compound	case	theory	root-mean-square radius of the extra electron's orbital in the relaxed anion [Å]
gaseous W(CO)4(PMe3)	name: tetracarbonyl(trimethylphosphine)tungsten	ωB97M-V//ωB97X-D3(BJ)	2.2